Computed values

PBEsol run on rhombohedral Ga6AlAsSb6 (space group R3m), at 4 gigapascals finished: near-Fermi-level density of states (DOS, window half-width ≈ 0.4 eV) = 0.048 states/eV per atom
HLE17 run on tetragonal Ba2FeNi3P8 (space group P-4m2) finished: near-Fermi-level density of states (DOS, window half-width ≈ 0.4 eV) = 0.431 states/eV per atom, electron spin polarization in an energy window around E_F = -20.52 %, max. atomic spin moment m_s = 2.201 μB
PBEsol run on orthorhombic NbSn2 (space group Fddd), (001) plane strained biaxially by +0.8% finished: near-Fermi-level density of states (DOS, window half-width ≈ 0.4 eV) = 0.530 states/eV per atom, E(ε) − E(0) = 1.732 meV atom⁻¹, mean in-plane normal stress in the tension-positive convention = 1.675 GPa
PBEsol run on orthorhombic Yb4SiSe3 (space group Cmmm) (remark: doubtful: the average over energy may be far from the value at the Fermi level itself, and can even change the other way) finished: near-Fermi-level density of states (DOS, window half-width ≈ 0.4 eV) = 5.797 states/eV per atom
v2-sregTM run on monoclinic V2RhNi8 (space group C2/m) finished: near-Fermi-level density of states (DOS, window half-width ≈ 0.4 eV) = 1.164 states/eV per atom
HSE06 run on triclinic La4Pd3Rh (space group P-1), (001) plane strained biaxially by -1% finished: near-Fermi-level density of states (DOS, window half-width ≈ 0.4 eV) = 0.571 states/eV per atom, E(ε) − E(0) = 1.483 meV atom⁻¹, mean in-plane normal stress in the tension-positive convention = -0.951 GPa
PBEsol+SOC run on hexagonal PtCu15 (space group P-6m2) finished: near-Fermi-level density of states (DOS, window half-width ≈ 0.4 eV) = 0.358 states/eV per atom
HSE06 run on W2CoRh (space group P1) finished: near-Fermi-level density of states (DOS, window half-width ≈ 0.4 eV) = 0.641 states/eV per atom